{"compound": "tetragonal MgFeCrO4", "space_group": "P4_122", "method": "r2SCAN", "largest atomic moment [μB]": 3.67, "magnetisation [T]": 0.33, "lead of parallel spins over the best other order [meV per magnetic atom]": -178}